Simulation summary

## tetragonal AlIn2CuLi2Te6 (space group I-42d), gap: HSE06, wavelength: 248, thickness: 500
r2SCAN with independent particles and HSE06's gap, where absorption reaches 1 per μm results
photon energy at which absorption reaches 1 per μm: 2.11 eV

## monoclinic K2Se5 (space group C2/m)
an independent-particle absorption spectrum (r2SCAN+rVV10, shifted to HSE06's gap) results
remark: by direct transitions alone, 0.41 eV above the indirect gap
photon energy at which absorption reaches 1 per μm: 1.77 eV

## orthorhombic CuSmO3 (space group Pnma)
r2SCAN+U with independent particles and r2SCAN+U's gap, where absorption reaches 1 per μm results
photon energy at which absorption reaches 1 per μm: 0.75 eV

## orthorhombic Cd6Cs6Te11 (space group Pmc2_1), gap: HSE06, wavelength: 589, thickness: 500
r2SCAN+rVV10 with independent particles and HSE06's gap, where absorption reaches 1 per μm results
remark: by direct transitions alone, 0.43 eV above the indirect gap
photon energy at which absorption reaches 1 per μm: 1.76 eV

## orthorhombic Sn16O31 (space group Fmm2), gap: G0W0, wavelength: 589, thickness: 500
r2SCAN with independent particles and G0W0's gap, where absorption reaches 1 per μm results
remark: by direct transitions alone, 0.23 eV above the indirect gap
photon energy at which absorption reaches 1 per μm: 2.68 eV

## triclinic Ti3Mg2O8 (space group P-1), gap: G0W0, wavelength: 589, thickness: 500
r2SCAN with independent particles and G0W0's gap, where absorption reaches 1 per μm results
remark: by direct transitions alone, 0.17 eV above the indirect gap
photon energy at which absorption reaches 1 per μm: 5.67 eV

## monoclinic CdCu2SiTeSe3 (space group Cm)
r2SCAN+rVV10 with independent particles and HSE06's gap, where absorption reaches 1 per μm results
photon energy at which absorption reaches 1 per μm: 1.48 eV

## orthorhombic HgCuTeI (space group Pmma)
r2SCAN with independent particles and HSE06's gap, where absorption reaches 1 per μm results
photon energy at which absorption reaches 1 per μm: 2.15 eV